First-principles data

MPB, on r²SCAN with the gap of HSE06 predicts that LiBaYTe₃ (space group #63) has a shortest wavelength at which a waveguide's dispersion is anomalous of 901 nm.